Calculated properties

## Cu₄Y₃Zn₂(110) (C2/m, no. 12), 11.6 Å thick film
BEEF-vdW results
calculated bandgap energy: 0.0 eV

## LaTaGe (P4/nmm), (100) surface, 6.1 Å film
BEEF-vdW results
remark: doubtful: it includes the strain energy of another functional's geometry
surface energy γ: 1.6 J/m²

## C₂NY₆ (C2/m, no. 12)
PET-MAD-S 1.6 (machine-learned potential) results
compression modulus: 56 GPa

## cubic BAs (F-43m), (110) surface, 16.9 Å film
r2SCAN meta-GGA results
mean nearest-neighbour distance: 2.053 angstrom
film thickness (nucleus to nucleus): 15.58 angstrom
shortest interatomic contact: 2.000 angstrom

## gallium(III) antimonide (GaSb) (P4₂/mnm, no. 136), (001) surface plane, 4.3 Å thick film
r2SCAN meta-GGA results
electron affinity χ: 3.9 eV
lab value: GaSb (zincblende, F-43m): electron affinity = 4.03 eV (298 K)

## B2PSb (R3m), (11-20) surface, 8.6 Å film
DFT-LDA results
ionization energy: 5.2 eV

## At₂Cd (R3̄m, no. 166), 2D sheet, N = 2 layers
r²SCAN+D3(BJ) results
electron affinity χ: 3.8 eV

## SrAu2ZnSn (I-4m2), neutral Sn vacancy, 25-atom cell
r2SCAN meta-GGA results
electronic DOS in a window of about ±0.4 eV centered on the Fermi energy: 0.431 states/eV per atom

## As₂Ca(001) (Pnma, no. 62), 20.7 Å thick film
DFT-LDA results
remark: doubtful: it includes the strain energy of another functional's geometry
surface energy γ: 0.8 J/m²

## Cd₂S₃Se₂Zn₃ (Cm, no. 8), neutral V_Cd defect (next to 1 S and 3 Se), supercell size: 30 atoms
r2SCAN meta-GGA results
mean outward NN displacement Δr around the defect: -0.276 angstrom
largest displacement magnitude among host-lattice atoms: 0.320 angstrom

## Ti3Ir (Fm-3m), (110) surface, 6.6 Å film
rev-vdW-DF2 results
electronic DOS in a window of about ±0.2 eV centered on the Fermi energy: 1.513 states/eV per atom

## Mg₂NiRhSb₂ (C2/c, no. 15), Bi_Sb defect, substitution level 1/8
r2SCAN meta-GGA results
electronic DOS in a window of about ±0.4 eV centered on the Fermi energy: 0.547 states/eV per atom

## Co₂IrPt (P4/nmm, no. 129), Cu_Pt defect, substitution level 1/8
r2SCAN meta-GGA results
lattice parameter along the a axis: 3.739 angstrom
unit cell dimension c: 7.422 angstrom
average of the 12 shortest interatomic distances from the doping site: 2.685 angstrom
relative change in mean atomic volume: -0.715 %

## B₄ScY (P6/mmm, no. 191), neutral V_Y defect, supercell size: 24 atoms
r²SCAN+rVV10 results
electronic DOS in a window of about ±0.4 eV centered on the Fermi energy: 0.242 states/eV per atom

## CuAlTeS (P-4)
r2SCAN meta-GGA results
E_f: -0.6 eV atom⁻¹

## Hf2S3Te (C2/m), sheet, 3 layers
rVV10 results
cleavage energy: 0.4 J/m²